Sc-doped wurtzite Zn0.67Mg0.33O with Sc on 4.17% of cation sites and charge-compensating vacancies on 2.08% of cation sites, σ = 0, monodomain, single SQS configuration, Zn29Mg16Sc2O48; r2SCAN (remark: not checked against measurements); e31: -0.53 C/m2; e15: -0.40 C/m2; effective e31 of a clamped film: -1.77 C/m2
Sc-doped wurtzite AlN with Sc on 33.3% of cation sites, single-domain (0001) epitaxial film, +3% biaxial strain, alloy modeled by one Al32Sc16N48 SQS; r2SCAN (remark: not checked against measurements); e31: -0.67 C/m2; e15: -0.05 C/m2; effective e31 of a clamped film: -3.82 C/m2
Be-doped polar orthorhombic ZrO2 (Pca2₁) with Be on 3.12% of cation sites and charge-compensating vacancies on 1.56% of O sites, (111)-oriented film, ε = 0% (biaxial), one Zr31BeO63 special quasirandom structure, monodomain, x1 along the long cell axis, x3 along P referenced to fluorite; r2SCAN (remark: not checked against measurements); e31: -1.77 C/m2; e32: -2.22 C/m2; e15: -0.08 C/m2; e24: 0.71 C/m2
charge-compensated La/Si co-doped polar orthorhombic Hf0.5Zr0.5O2 (Pca2_1) with La on 12.5% and Si on 6.25% of cation sites and vacancies on 3.12% of O sites, fully relaxed, one Hf13Zr13La4Si2O62 special quasirandom structure (SQS), single-domain, x_1 along the long axis and x_3 along P, with P referenced to fluorite; LDA (remark: not checked against measurements); e31: 0.62 C/m2; e32: -0.78 C/m2; e15: 0.32 C/m2; e24: 0.80 C/m2
wurtzite GaN with Li on 8.33% of the cation sites and P on 8.33% of the cation sites, stress-free, one quasi-random Ga40Li4P4N48 cell, single domain; LDA (remark: not checked against measurements); e31: -0.47 C/m2; e15: -0.28 C/m2; effective e31 of a clamped film: -0.62 C/m2
La/P co-substituted Pca2₁ Hf0.5Zr0.5O2 (La on 6.25% of cation sites, P on 6.25% of cation sites), fully relaxed, one Hf14Zr14La2P2O64 special quasirandom structure (SQS), single-domain, x_1 along the long axis and x_3 along P, with P referenced to fluorite; LDA (remark: not checked against measurements; the polar phase is strongly distorted; a more distorted form of the stress-free polar phase is lower); e31: 0.50 C/m2; e32: -4.21 C/m2; e15: 0.32 C/m2; e24: 0.53 C/m2
Y-doped polar orthorhombic ZrO2 (Pca2₁) with Y on 12.5% of cation sites and charge-compensating vacancies on 3.12% of O sites, (111)-oriented film, ε = +2% (biaxial), one Zr28Y4O62 special quasirandom structure, monodomain, x1 along the long cell axis, x3 along P referenced to fluorite; r2SCAN+rVV10 (remark: not checked against measurements; the polar phase is strongly distorted; a more distorted form of the stress-free polar phase is lower); e31: 0.14 C/m2; e32: -1.67 C/m2; e15: 0.13 C/m2; e24: 1.00 C/m2